First-principles data

[PET-OMAD-S (machine-learned potential)] hexagonal Te1 Ti3 (P63/mmc): V/N = 17.1 A^3/atom
[HSE] orthorhombic C1 N1 V1 Zr3 (Imm2): V/N = 15.2 A^3/atom
[HSE] trigonal Al3 As1 N2 (P3m1): V/N = 13.8 A^3/atom
[r2SCAN+D3(BJ)-ATM] monoclinic Mg1 O4 Sr1 (C2): V/N = 12.1 A^3/atom
[optB86b-vdW] tetragonal Si2 V2 W1 (P4/mbm): V/N = 13.5 A^3/atom
[r²SCAN] tetragonal Au6 Cu1 (P4/mmm): V/N = 18.1 A^3/atom
[GGA-PBEsol] tetragonal Fr2 H3 Rb1 (I4/mmm), -3% biaxial strain in the (100) plane: V/N = 28.9 A^3/atom
[r2SCAN-L] tetragonal Cd1 Pb6 Se7 (I4/mmm): V/N = 29.0 A^3/atom